DFT results

Crystal, Case, Theory, Remark, Result
"restructured, hydroxylated tetragonal-phase SrTiO3(001) slab, SrO-terminated, with OH bridging pairs of Sr and lattice OH, 0.8 OH per square nanometre swapped for Cl", "reaction OH(surface) + HCl(g) → Cl(surface) + H2O(g), 1.21 nm² cell", r2SCAN+rVV10, not checked against measurements, "cumulative average reaction energy up to this coverage, starting from zero -1.13 eV"
"Ru(10-10) slab, initially bare, with F surface coverage of 4.4 atoms per square nanometre", "reaction 1/2 F2(g) → F(surface), 0.92 nm² cell", RPBE//r2SCAN+rVV10, r2SCAN+rVV10 missed its lab check; its electronic state is in doubt; r2SCAN+rVV10's magnetism here may be an artefact, "cumulative average reaction energy up to this coverage, starting from zero -3.06 eV; interval-averaged reaction energy (coverage from 2.2/nm² to the current coverage) -3.04 eV"
"Rh(100) slab, initially bare, with Br surface coverage of 10.5 atoms per square nanometre", "reaction HBr(g) → Br(surface) + 1/2 H2(g), 1.15 nm² cell", r2SCAN+rVV10, "this method missed its lab check; a rebuilt layer, which a real surface needn't reach; its electronic state is in doubt; r2SCAN+rVV10's magnetism here may be an artefact", "cumulative average reaction energy up to this coverage, starting from zero -1.29 eV"
"GaN (0001) face bearing NH3 on one in four first-layer Ga atoms and NH2 on all the others, once Br has displaced 1.0 NH2/nm²", "reaction NH2(surface) + HBr(g) → Br(surface) + NH3(g), 1.05 nm² cell", rev-vdW-DF2//r2SCAN+rVV10, not checked against measurements; the polar slab has an unscreened field, "cumulative average reaction energy up to this coverage, starting from zero -1.23 eV"
initially clean Si(111)-(2×2) adatom–rest-atom surface after adsorption of 11.7 I atoms per nm², "reaction HI(g) → I(surface) + 1/2 H2(g), 1.53 nm² cell", HSE06//r2SCAN+rVV10, "r2SCAN+rVV10 missed its lab check on metals; a rebuilt layer, which a real surface needn't reach", "cumulative average reaction energy up to this coverage, starting from zero -0.83 eV"
"Ge(100)-(2×1) with mixed OH/H termination (one OH and one H on every dimer, all OH on a common side of the row) in which 2.3 OH/nm² have been swapped for Cl", "reaction OH(surface) + 1/2 Cl2(g) → Cl(surface) + 1/2 O2(g) + 1/2 H2(g), 1.28 nm² cell", rev-vdW-DF2//r2SCAN+rVV10, r2SCAN+rVV10 missed its lab check on metals, "cumulative average reaction energy up to this coverage, starting from zero 0.96 eV"
"initially bare α-Al2O3(0001), after replacing 7.3 O per nm² by S", "reaction O(surface) + 1/2 S2(g) → S(surface) + 1/2 O2(g), 1.37 nm² cell", r2SCAN+rVV10, "not checked against measurements; a rebuilt layer, which a real surface needn't reach", "cumulative average reaction energy up to this coverage, starting from zero 2.36 eV"
"diamond(100)-(2×1), with one H on each dimer atom, after replacing 11.9 H per nm² by Br", "reaction H(surface) + HBr(g) → Br(surface) + H2(g), 1.01 nm² cell", rev-vdW-DF2//r2SCAN+rVV10, "r2SCAN+rVV10 missed its lab check on metals; a rebuilt layer, which a real surface needn't reach", "cumulative average reaction energy up to this coverage, starting from zero 1.71 eV; interval-averaged reaction energy (coverage from 7.9/nm² to the current coverage) 3.65 eV"
"hexagonal La2O3(0001), initially bare, with 5.8 O per nm² each replaced by 2 F", "reaction O(surface) + F2(g) → 2 F(surface) + 1/2 O2(g), 1.20 nm² cell", r2SCAN+rVV10, "not checked against measurements; a rebuilt layer, which a real surface needn't reach; the slab may be too thin", "cumulative average reaction energy up to this coverage, starting from zero -6.54 eV"
3.1 HF nm⁻² adsorbed on fluorinated anatase TiO2(001) bearing 4.7 terminal F nm⁻², "reaction HF(g) → HF(surface, split or whole), 1.28 nm² cell", rev-vdW-DF2//r2SCAN+rVV10, "not checked against measurements; a rebuilt layer, which a real surface needn't reach", "cumulative average reaction energy up to this coverage, starting from zero -1.11 eV; interval-averaged reaction energy (coverage from 1.6/nm² to the current coverage) -1.10 eV"
"initially bare Ir(100), after adsorbing 10.2 S per nm²", "reaction 1/2 S2(g) → S(surface), 1.18 nm² cell", r2SCAN+rVV10, this method missed its lab check, "cumulative average reaction energy up to this coverage, starting from zero -2.62 eV; interval-averaged reaction energy (coverage from 6.8/nm² to the current coverage) -0.67 eV"
"Cl-substituted H/4H-SiC(000-1) (one H atop each outermost C, 9.2 H per nm² replaced)", "reaction H(surface) + HCl(g) → Cl(surface) + H2(g), 0.98 nm² cell", rev-vdW-DF2//r2SCAN+rVV10, "r2SCAN+rVV10 missed its lab check on metals; a rebuilt layer, which a real surface needn't reach; on the hexagonally stacked one of this polytype's two terraces", "cumulative average reaction energy up to this coverage, starting from zero 0.79 eV; interval-averaged reaction energy (coverage from 6.1/nm² to the current coverage) 0.76 eV"
"C54-TiSi2(001), restructured from the clean surface, after adsorbing 15.3 O per nm²", "reaction 1/2 O2(g) → O(surface), 1.57 nm² cell", rev-vdW-DF2//r2SCAN+rVV10, "not checked against measurements; a rebuilt layer, which a real surface needn't reach", "cumulative average reaction energy up to this coverage, starting from zero -4.12 eV; interval-averaged reaction energy (coverage from 11.5/nm² to the current coverage) -4.37 eV"
"reconstructed α-cristobalite SiO2(101) with NH2, after replacing 2.5 NH2 per nm² by F", "reaction NH2(surface) + HF(g) → F(surface) + NH3(g), 1.63 nm² cell", r2SCAN+rVV10, "not checked against measurements; the surface is metastable, as it has a lower form", "cumulative average reaction energy up to this coverage, starting from zero -0.84 eV; interval-averaged reaction energy (coverage from 1.2/nm² to the current coverage) -0.84 eV"
"GaAs (110) surface, bare before adsorption, with 4.4 × 10¹⁴ O atoms/cm² adsorbed", "reaction H2O(g) → O(surface) + H2(g), 1.35 nm² cell", (RPA+rSE)@PBEsol//r2SCAN+rVV10, "r2SCAN+rVV10 missed its lab check on metals; a rebuilt layer, which a real surface needn't reach", "cumulative average reaction energy up to this coverage, starting from zero -0.40 eV"
pristine rutile GeO2(110) after substitution of 2 F for each of 8.4 O/nm², "reaction O(surface) + 2 HF(g) → 2 F(surface) + H2O(g), 1.07 nm² cell", r2SCAN+rVV10, not checked against measurements; sensitive to the slab's thickness, "cumulative average reaction energy up to this coverage, starting from zero -1.06 eV; interval-averaged reaction energy (coverage from 5.6/nm² to the current coverage) -0.59 eV"
"HBr-adsorbed Cu2O(111) (surface density 9.7 HBr nm⁻², no preadsorbed species)", "reaction HBr(g) → HBr(surface, split or whole), 1.24 nm² cell", HSE06//r2SCAN+rVV10, "not checked against measurements; a rebuilt layer, which a real surface needn't reach", "cumulative average reaction energy up to this coverage, starting from zero -1.44 eV; interval-averaged reaction energy (coverage from 7.3/nm² to the current coverage) -0.89 eV"
"Mo(211) slab, initially bare, with Br surface coverage of 6.2 atoms per square nanometre", "reaction 1/2 Br2(g) → Br(surface), 0.97 nm² cell", RPBE//r2SCAN+rVV10, r2SCAN+rVV10 missed its lab check; r2SCAN+rVV10's magnetism here may be an artefact, "cumulative average reaction energy up to this coverage, starting from zero -2.33 eV; interval-averaged reaction energy (coverage from 4.1/nm² to the current coverage) -1.61 eV"
hydroxylated MgO(111) with 6.6 of its 13.1 bridging OH groups per nm² replaced by F, "reaction OH(surface) + 1/2 F2(g) → F(surface) + 1/2 O2(g) + 1/2 H2(g), 0.92 nm² cell", r2SCAN+rVV10, not checked against measurements, "cumulative average reaction energy up to this coverage, starting from zero -1.16 eV"